According to RPBE//rev-vdW-DF2, the reaction NBN* → BN* + N* on Ru(0001) (remark: not checked against measurements) has a reaction energy (each species adsorbed separately) of -0.42 eV.
At the ωB97M-V without VV10//ωB97X-D3(BJ) level, gaseous SnMe2I2 (name: diiododimethyltin) (remark: not checked against measurements) shows a mean static electronic polarizability of 20.5 Å³.
According to r2SCAN+rVV10, an m-ZrO2 (100) slab in vacuum (P21/c, 6 cation layers) (after replacement of 2 O with 2 NH per 28 Å² on each of the two surfaces) (remark: not checked against measurements) has a mean bond length of N bound to 4 cations (inside the film) of 2.13 Å and a mean Bader charge of N bound to 4 cations (inside the film) of -1.66 e.
At the HISS level, non-defect Si–Si bond near the interface of Si(001) covered by Si4O5N2 (0.1 Å into the amorphous Si4O5N2 from interface 2, at a site bonded to 1 N + 3 Si, Fermi level at the VBM of Si) (remark: one site in one model; a lower state of another sort isn't counted; not checked against measurements) shows a formation energy from the neutral site as built (charge 0) of 0.00 eV.
At the ωB97M-V//ωB97X-D3(BJ) level, the gas-phase dissociative electron attachment e⁻ + Ni(CO)2(PF3) → Ni(CO)(PF3)⁻ + CO (remark: not checked against measurements; the double hybrid and the other functionals disagree) shows a thermochemical threshold energy at 0 K of 0.78 eV.
According to PBEsol, Ni on Mo's site at the 1/2⟨111⟩ screw dislocation in molybdenum (Mo) (Im-3m) (slip vector 1/2⟨111⟩, line sense along ⟨111⟩, one defect per 8.1 Å of dislocation length) (remark: the same calculation in r2SCAN missed its lab check in other metals) has a binding energy to the dislocation (positive if they attract) of 0.90 eV.
At the scalar-relativistic ωB97M-V level, the Li + Zr system (two neutral atoms in free space) (lowest-lying state found, measured from the free-atom dissociation limit) (remark: not checked against measurements) shows an interaction energy (0.35 Å apart) of 768.1 eV, an interaction energy (0.4 Å apart) of 554.2 eV, an interaction energy (0.45 Å apart) of 405.0 eV, an interaction energy (0.5 Å apart) of 300.8 eV, an interaction energy (0.6 Å apart) of 175.1 eV and an interaction energy (0.7 Å apart) of 108.8 eV.
At the r2SCAN+rVV10 level, a regular Si-O bond near the interface of amorphous SiO2 on amorphous InGaZnO4 (0.4 Å into the amorphous InGaZnO4 from interface 1, total charge 0, reaction: among the atoms of Si-O + a free H atom, a step that breaks In-O, In-O and Zn-O and forms In-O, Zn-O, Zn-O and O-H) (remark: one path at one site in one model; not checked against measurements) shows an energy of the initial state relative to the neutral site alone and a free H atom of 0.23 eV.
At the ωB97M-V//ωB97X-D3(BJ) level, the gas-phase dissociative ionization e⁻ + MnMe(CO)3 → Mn(CO)3 + CH3⁺ + 2 e⁻ (remark: not checked against measurements; a ground state's spin is unsure) shows a thermochemical threshold energy at 0 K of 11.86 eV.
According to r2SCAN with semicore states, an O atom (bonded to 3 In and 1 Ga at 1.91 to 2.33 Å) in non-crystalline InGaZnO4 (pristine structure from quench run 6) (remark: such values missed their lab check; a learned potential made the glass) has a quadrupole coupling C_Q of ¹⁷O of 2.48 MHz.
At the HSE06 on r2SCAN geometries level, InAs (F-43m) with Si on 6.25% of the As sites (1.1×10²¹ cm⁻³) (periodic array of neutral dopants, at the undoped r2SCAN+rVV10 lattice, no spin-orbit coupling) (remark: this method missed its lab check) shows a rise of the absorption edge of 0.579 eV, an optical effective mass of the holes of 0.459 m_e and a unscreened plasma energy of 1.83 eV.
According to scalar-relativistic r2SCAN, the Ru + In system (two neutral atoms in free space) (lowest-lying state found, unrestricted orbitals) has an expectation value of S² (0.8 Å apart) of 0.75, an expectation value of S² (0.9 Å apart) of 0.75, an expectation value of S² (1 Å apart) of 0.76, an expectation value of S² (1.1 Å apart) of 0.90, an expectation value of S² (1.2 Å apart) of 0.82 and an expectation value of S² (1.3 Å apart) of 0.77.
According to r2SCAN+rVV10, the etch step (*Si)2(*SiH)Si(CH3) + H2O(g) → (*Si)2Si(CH3)(OH) + *SiH2 (H2O breaking the Si-Si dimer bond) on (2×1) Si(100) with one hydrogen atom chemisorbed on each atom of the surface dimers (periodic slab with a lateral area of 1.18 nm²) has a length of the new Si-O bond in the product of 1.67 Å and a length of the new Si-H bond in the product of 1.48 Å.
According to HSE06, interstitial F next to interstitial F in wurtzite GaN (P63mc) (in its lowest form at each charge) (remark: not checked against measurements) has a transition level above the valence band top at a hydrostatic volume change of -1.5% (-1/-2) of 2.139 eV, a transition level above the valence band top at a hydrostatic volume change of +1.5% (-1/-2) of 2.085 eV, a transition level above the valence band top at -2% biaxial strain in the (001) plane (-1/-2) of 2.178 eV, a transition level above the valence band top at +2% biaxial strain in the (001) plane (-1/-2) of 1.893 eV, a transition level above the valence band top at -1% strain under uniaxial stress along [100] in the most favourable orientation (-1/-2) of 2.085 eV and a transition level above the valence band top at +1% strain under uniaxial stress along [100] in the most favourable orientation (-1/-2) of 2.062 eV.
At the LAK on r2SCAN geometries level, a Zn atom (bonded to 5 O; to 4 O without the defect; 2.61 Å from the defect) at interstitial H (charge +1; as a hydroxyl; nearest metals Zn at 2.6 Å, Ga at 2.7 Å, Zn at 2.8 Å, Zn at 2.8 Å and In at 2.9 Å) in non-crystalline In–Ga–Zn oxide with [In]:[Ga]:[Zn] = 5:1:6 (remark: such values missed their lab check; a learned potential made the glass) shows a quadrupole coupling C_Q of ⁶⁷Zn of -27.2 MHz.
According to transition-state theory on rev-vdW-DF2//r2SCAN+rVV10, the reaction [C4H9S]* + RuCp2 → C5H5* + [C4H9S]Ru(C5H5) (RuCp2 = bis(cyclopentadienyl)ruthenium) at a full inhibitor layer of butanethiol (bound by BuSH → C4H9S* + ½ H2; 6.1 per nm²) on bare (111) face of copper (lateral cell area 1.48 nm², under 10 Pa of gas) (remark: not checked against measurements; a surface atom is drawn up, over an unknown barrier; an inhibitor lifts off the surface, over an unknown barrier; from a constrained structure, not a true saddle; its electronic state is in doubt; the final products' energy is unknown; with estimated vibrations) has a log10 of the net rate per site in s⁻¹, ignoring competing reactions (150 °C) of -57.7, a log10 of the net rate per site in s⁻¹, ignoring competing reactions (250 °C) of -46.6 and a log10 of the net rate per site in s⁻¹, ignoring competing reactions (350 °C) of -39.1.
According to r2SCAN, Mg and Hf co-doped wurtzite AlN (8.33% and 8.33% of cation sites, respectively) ((0001) thin film under -3% biaxial strain, one quasirandom Al40Mg4Hf4N48 supercell, monodomain state) (remark: the same calculation in r2SCAN+rVV10 missed its lab check) has a piezoelectric constant d33,f of a clamped film (along its normal) of 3.23 pm/V.
According to rev-vdW-DF2, the reaction H2O* + I* → HI* + OH* on Al-terminated Al3Ti(110) has a O-H distance in the transition state (breaking bond) of 1.47 Å, a H-I distance in the transition state (forming bond) of 1.78 Å, a magnitude of the transition state's imaginary frequency (rigid slab) of 290 cm-1, a net Bader charge on the adsorbate in the transition state of -0.92 e and a zero-point correction to the forward barrier of -0.15 eV.
At the HSE06 on r2SCAN geometries level, β-Ga2O3 (C2/m) with La on 4.17% of the Ga sites (1.6×10²¹ cm⁻³) (periodic array of neutral dopants, site beside 6 O, at the undoped r2SCAN lattice, site symmetry m, no spin-orbit coupling) (remark: not checked against measurements) shows a number of free carriers per dopant in the host's bands of 0.00 and a calculated band gap of the undoped host of 4.149 eV.
According to LDA, perovskite CaTiO3 with 1 Ga and 1 Nb both substituting for Ti per 8 formula units (minimum-energy configuration among those sampled, fully optimized, P1 symmetry, a ≤ b ≤ c in pseudocubic notation) (remark: not checked against measurements; functionals disagree on how polar it is; includes local shifts around the defects) has a mean polar displacement of Ti along a of 0.004 Å, a mean polar displacement of Ti along b of 0.001 Å and a mean polar displacement of Ti along c of 0.011 Å.
At the HSE06 level, an O vacancy (charge +1; the missing O was bonded to 1 In and 2 Ga; nearest metals Ga at 1.8 Å, Ga at 2.0 Å, In at 2.3 Å, Ga at 3.4 Å and Zn at 3.6 Å) in non-crystalline In–Ga–Zn oxide with [In]:[Ga]:[Zn] = 2:3:1 (remark: not checked against measurements; a learned potential made the glass) shows an energy relative to the mean of the two neighbouring charge states (positive if this form is never stable) of 1.07 eV.
At the LAK on r2SCAN geometries level, GaN (P63mc) with S on 2.78% of the N sites (1.2×10²¹ cm⁻³) (periodic array of neutral dopants, at the undoped r2SCAN lattice, no spin-orbit coupling) (remark: not checked against measurements) shows a Fermi level above the conduction band edge (undoped host with as many electrons in rigid bands) of 1.299 eV and a density of states at the Fermi level (undoped host with as many electrons in rigid bands) of 2e+21 per eV per cm³.
According to PBEsol, Zn:Hf0.5Zr0.5O2 in the antipolar Pbca phase, 3.12 cation% Zn, with compensating V_O on 1.56% of O sites (fully relaxed, single Zr16Hf15ZnO63 SQS) (remark: not checked against measurements) has an energy relative to the polar Pca21 phase of -9.3 meV per formula unit.
At the optB88-vdW//r2SCAN+rVV10 level, the reaction Hf(NMe2)4 → C8H23HfN4* + H* (by C-H scission; Hf(NMe2)4 = tetrakis(dimethylamido)hafnium) at a full inhibitor layer of butylamine (bound by BuNH2 → C4H10N* + ½ H2; 6.1 per nm²), less one molecule per cell, on bare (110) face of tungsten (lateral cell area: 1.48 nm²) (remark: not checked against measurements; from a constrained structure, not a true saddle) shows a transition-state energy (relative to the separated reactants) of 4.62 eV, an activation barrier (from the adsorbed state) of 5.44 eV and a shift of the transition-state energy by the inhibitor (inhibited less uninhibited surface, each at its best site) of 7.54 eV.
At the r2SCAN+rVV10 level, the reaction MgCl2* + CO(g) → MgCl2(CO)* at a top Mg atom (originally bonded to 5 O) on clean MgO(100) slab (lateral cell area of 1.41 nm²) (remark: not checked against measurements; a state may be metastable) shows a reaction energy of the ligand's uptake of 0.13 eV.
According to PBEsol + Boltzmann transport with a constant mean free path, Sr2Pd (Pnma) (r²SCAN geometry, b < a < c setting) (remark: not checked against measurements) has a transverse orbital magnetoresistance Δρ/ρ (averaged over three axes, with field times mean free path at 100 T nm) of 2.9 %, a transverse orbital magnetoresistance Δρ/ρ (averaged over three axes, with field times mean free path at 1000 T nm) of 110 %, a longitudinal orbital magnetoresistance Δρ/ρ (averaged over three axes, with field times mean free path at 100 T nm) of 0.72 % and a longitudinal orbital magnetoresistance Δρ/ρ (averaged over three axes, with field times mean free path at 1000 T nm) of 10 %.
At the detailed balance with unit sticking on optB88-vdW//rev-vdW-DF2 level, SiCl3CH3 adsorbed on Si-terminated ZrSi2(021) (axes c < a < b) (remark: the same calculation in rev-vdW-DF2 missed its lab check on binding energies) shows a log10 of the desorption rate constant in s⁻¹ (200 °C) of 11.2, a log10 of the desorption rate constant in s⁻¹ (300 °C) of 11.9 and a log10 of the desorption rate constant in s⁻¹ (400 °C) of 12.4.
According to HSE06, an O vacancy near the interface of SiO2 on Si(111) (1.0 Å into the amorphous SiO2 from interface 2, at a site bonded to 2 Si) (remark: one site in one model) has a net spin moment (charge state +2) of 0.00 μB and a shortest distance across the vacancy, Si-Si (charge state +2) of 4.96 Å.
At the PBEsol on HSE06 geometries level, a Si_i center in 4H-silicon carbide (P6_3mc) (4H polytype, charge -1, spin 1/2, about C1 symmetry, nucleus: Si with 2 C at 1.79 to 1.85 Å and 3 Si at 2.04 to 2.48 Å, part of the defect and with the most spin) (remark: this charge is never the stable one; the isotropic part lacks core polarization) shows an isotropic ²⁹Si hyperfine coupling a of -150 MHz and an axial ²⁹Si hyperfine coupling b (A∥ = a + 2b) of -48.2 MHz.
According to r2SCAN, Si substituting for Ti at the coincidence interface of C54 TiSi2(001) with Si-terminated 3C-SiC(111) (substituting on the most compressed Ti site, one antisite atom per 0.59 nm², matched at 3:7 surface cells, rotated by 10.7°, SiC strained by 1.6% and 1%, with a the shortest axis and c the longest) (remark: not checked against measurements; an idealized interface, with no sites tried inside the SiC) has a segregation energy from a substitutional site in bulk TiSi2 (negative if bound) of -1.44 eV.
According to r2SCAN, niobium trialuminide (NbAl3) (I4/mmm) (D022 structure, in tension along [110], other stresses relaxed) has a transverse strain (perpendicular to the load and to [001], at 15% tensile strain) of -1.0 %, a transverse strain (perpendicular to the load and to [001], at 17.5% tensile strain) of -1.1 %, a transverse strain (perpendicular to the load and to [001], at 20% tensile strain) of -1.2 %, a transverse strain (perpendicular to the load and to [001], at 22.5% tensile strain) of -1.3 % and a transverse strain (perpendicular to the load and to [001], at 25% tensile strain) of -1.2 %.
At the optB88-vdW//rev-vdW-DF2 level, the reaction NO* → N* + O* on Si-terminated C54-TiSi2(111) (remark: the same calculation in rev-vdW-DF2 missed its lab check) shows an activation barrier from the adsorbed reactant of 0.02 eV.